Computed values

- hydrogen interstitial near the interface between monoclinic HfO2(001) and amorphous SiO2, 0.2 Å into the amorphous SiO2 from interface 2, bonded to 1 O at charge +2, bonded to 1 Hf + 1 Si at charge -1: HSE06 (remark: one site in one model; a metastable level; includes a wider rearrangement of the stack; its rebonding leaves an atom further out short of a bond; the H stays a proton, with its electrons on the stack's own atoms; this method missed its lab check) transition level above valence band of monoclinic HfO2 (+1/0) 4.71 eV, transition level below conduction band of monoclinic HfO2 (+1/0) 0.98 eV, transition level above valence band of amorphous SiO2 (+1/0) 5.32 eV, transition level below conduction band of amorphous SiO2 (+1/0) 2.15 eV, transition level above valence band of monoclinic HfO2 (0/-1) 3.68 eV, transition level below conduction band of monoclinic HfO2 (0/-1) 2.00 eV